1. ScBr2I (space group Cmcm): OFR2 electron effective mass 0.87 m_e
2. Ba3GeO5 (space group P-43m): PBEsol electron effective mass 0.40 m_e